WC run on magnesia, (001) surface slab, thickness of about 10 Å, with substitution of the outermost Mg by Ni finished: electron work function = 4.54 eV